Calculated properties

Crystal & Symmetry & Case & Method & Remark & Result \\
\hline
Pb2TeS & P4/mmm & - & PET-OMat-S (machine-learned potential) & - & mean atomic volume 31.5 Å³ per atom \\
Pb$_{2}$SnSe$_{2}$Te & C2/m & - & DFT (r2SCAN) & - & lattice constant a 7.645 Å; lattice parameter b 13.24 Å; lattice parameter c 4.411 Å \\
Ca$_{6}$CoNiTi$_{2}$O$_{12}$ & R32 & - & DFT (PBEsol) & - & mean atomic volume 11.7 Å³ per atom \\
MgCu$_{2}$SnSe$_{4}$ & C2/m & (100) face, t$_{film}$ = 6.3 Å & DFT (PBEsol) & doubtful: it includes the strain energy of another functional's geometry & surface energy γ 0.37 J/m^2 \\
In$_{2}$GaAlO$_{6}$ & P-6m2 & neutral native In interstitial (In$_\text{i}$), 30-atom supercell, referenced to the pure elements & optB88-vdW & doubtful: it includes the strain energy of another functional's geometry & E$_{f}$ 7.09 eV \\
PdCuSn$_{2}$ & R3 & - & PET-MAD-S 1.6 (machine-learned potential) & - & mean atomic volume 19.5 Å³ per atom \\
WSSe & Pm & isolated sheet, 4-layer-thick film & PBE+D3(BJ) & - & average nearest-neighbor distance ⟨d$_{NN}$⟩ 2.450 Å; thickness t measured between outermost atomic centres 22.22 Å; average layer spacing d$_{avg}$ 6.306 Å \\
YBa$_{2}$Cu$_{3}$O$_{7}$ & Pmmm & substitutional N impurity at the O site (NO) (site 2 of 4), 14.3% N doping & DFT (LDA) & - & density of states N(E) averaged over approximately E$_{F}$ ± 0.4 eV 0.565 states/eV per atom \\